Crystal, Symmetry, Theory, Theoretical E_gap [eV]
Ca₂La₃Pb₃Ru, P6₃/mcm, r²SCAN, 0.00
AsCrMnO₃Sr₂, P4/nmm, HSE06, 1.38
NbO₆V₂, C2/m, r²SCAN+U, 0.00
Br₆Cl₆Cr₃Cs₃GeRb, R-3m, HSE06, 1.55